Computed values

Within GGA-PBEsol, cubic cobalt disilicide [Fm-3m] (fluorite-type structure, in compression along [111], other stresses relaxed) (remark: past the first instability in r2SCAN) is found to have a compressive load per unit instantaneous area at 8% axial shortening of 24.5 GPa, a compressive load per unit instantaneous area at 10% axial shortening of 31.9 GPa, a compressive load per unit instantaneous area at 12% axial shortening of 39.5 GPa, a compressive load per unit instantaneous area at 14% axial shortening of 48.8 GPa, a compressive load per unit instantaneous area at 16% axial shortening of 55.7 GPa and a compressive load per unit instantaneous area at 18% axial shortening of 57.8 GPa.